Calculated properties

Formula & Space group & System & Functional & Maximum distance from P to its first-shell neighbors [angstrom] & Strain along the (100) plane normal [%] \\
\hline
TaPO5 & C2/c & -1.2% biaxial strain in the (100) plane & DFT-r2SCAN & 1.535 & 0.220 \\